Simulation summary

Ti2BP [P63/mmc], (10-13) surface | DFT-r2SCAN | surface energy: 2.04 J/m²
CaCu5-type Co5Th(11-20) slab | DFT-r2SCAN | surface energy: 1.73 J/m²
monoclinic Pd13Fe(001) slab [C2/m] | DFT-r2SCAN | surface energy: 1.62 J/m²
hexagonal VAlN2(10-10) slab [P63/mmc] | DFT-r2SCAN | surface energy: 2.49 J/m²
triclinic Pd4Sb(113) slab [P-1] | DFT-r2SCAN | surface energy: 1.18 J/m²
monoclinic Pd3NiSi4(001) slab [P21/m], spin-restricted | DFT-r2SCAN | surface energy: 1.43 J/m²
tetragonal SnZrZn12Ba12S28(231) slab [I4/m] | DFT-r2SCAN | surface energy: 0.51 J/m²
tetragonal Pt12Th(100) slab [I4/mmm] | DFT-PBEsol | surface energy: 1.72 J/m²
η-Hf3N2(01-15) slab | DFT-r2SCAN | surface energy: 1.81 J/m²
rhombohedral TiCuSe2(10-11) slab [R3m] | DFT-r2SCAN | surface energy: 0.48 J/m²
thenardite-type silver sulphate(113) slab | r2SCAN+rVV10 | surface energy: 0.54 J/m²
monoclinic PtTeO3(001) slab [P21/m] | r2SCAN+rVV10 | surface energy: 0.39 J/m²
triclinic InZn3LiS5(01-2) slab [P1] | r2SCAN+rVV10 | surface energy: 0.69 J/m²
cubic KTO(210) slab [Pm-3m] | r2SCAN+rVV10 | surface energy: 1.44 J/m²
cubic Mo7Hf(111) slab [Im-3m] | DFT-r2SCAN | surface energy: 3.07 J/m²
tetragonal Tc2SmGe2(001) slab [I4/mmm] | DFT-r2SCAN | surface energy: 1.46 J/m²